DFT results

Within r²SCAN, SrMg2I6 (P-31m) is found to have a calculated bandgap of 3.9 eV.
Mg4V2O9 (Ibam) was studied in r2SCAN+U, where its heat of formation equals -2.7 eV/atom.
Within r²SCAN, Co3NiAlSi3 (P1) is found to have a shear modulus μ of 124 GPa and an E-modulus of 313 GPa.
A (001) slab of Mg25Te2S23 (Immm) was studied in r²SCAN, where its specific surface energy equals 0.2 J/m2.
Within r²SCAN, Hg2CdZnSeS3 (Cm) is found to have a shear modulus μ of 18 GPa and an E-modulus of 50 GPa.
Ba7Bi2V6O25 (P1) was studied in r²SCAN, where its net magnetic moment μ equals 0.0 Bohr magnetons per atom.
The (100) surface of AlF3 (P4/nmm) was studied in r²SCAN, where its specific surface energy equals 1.1 J/m2.
quicklime was studied in HSE, where its net magnetic moment μ equals 0.0 Bohr magnetons per atom.
Within GGA-PBEsol, the (151) surface of VPtB3 (Cmcm) is found to have a vacuum work function of 5.0 eV.
LiMgCd3InO6 (Fdd2) was studied in r²SCAN, where its heat of formation equals -1.7 eV/atom.
La2WO6 (C2/c) was studied in r²SCAN, where its ε(0) equals 18.
Within r2SCAN+rVV10, K3SbSe3 (P2_13) is found to have a net magnetic moment μ of 0.0 Bohr magnetons per atom.